First-principles data

LaOH [Fddd, #70] / r²SCAN+SOC / mean electron effective mass: 0.57 m_e
dilithium metasilicate (Li2SiO3) [Cmc2_1, #36], (100) plane strained biaxially by -1.6% / GGA-PBE / mean electron effective mass: 0.57 m_e
Al5InAs6 [P3m1, #156], under +2.4% shear between [1-100] and [11-20] / GGA-PBEsol / mean electron effective mass: 0.33 m_e
CrInBr3 [P2_1/c, #14], (001) plane strained biaxially by -1.5% / rev-vdW-DF2 (remark: doubtful: the gap is so narrow that the bands may be inverted) / mean electron effective mass: 1.15 m_e
AlGa2LuO6 [R3, #146] / GGA-PBEsol / mean electron effective mass: 0.30 m_e
yttrium(III) chloride (YCl3) [P6_3/m, #176], uniaxial [0001] strain of -1.6% / r²SCAN / mean electron effective mass: 1.30 m_e
BiAgF4 [Cmmm, #65] / GGA-PBEsol / mean electron effective mass: 0.78 m_e
PbCs2GeCl6 [P4/mmm, #123] / LDA / mean electron effective mass: 0.27 m_e
SrGa2Se4 [Cccm] / GLLB-SC / mean electron effective mass: 0.39 m_e
PbCs2GeI6 [Fm-3m, #225], (001) plane strained biaxially by +3% / r²SCAN+rVV10 / mean electron effective mass: 0.16 m_e
Sc2BiLaO6 [P-3m1, #164] / r²SCAN / mean electron effective mass: 0.54 m_e
PbSnSSe, free-standing 2D crystal, both in-plane lattice constants changed by +0.75% / GGA-PBE / mean electron effective mass: 0.14 m_e